Computed values

| compound | case | functional | remark | pre-reactive complex energy relative to the separated reactants (free molecule and empty glass) [eV] |
|---|---|---|---|---|
| BPSG oxide with atomic ratios B/Si = 3/14 and P/Si = 2/14 (simulation cell Si28B6P4O75) | reaction P=O + H2 → P(H)-OH of one molecule with one P=O bond, for one 1.45 Å double bond taken because it yields a low product, the attacked P being bonded to 4 O and the double-bonded O to 1 P | r2SCAN on r2SCAN+rVV10 geometries | not checked against measurements; the glass is a bond-switching model | 0.44 |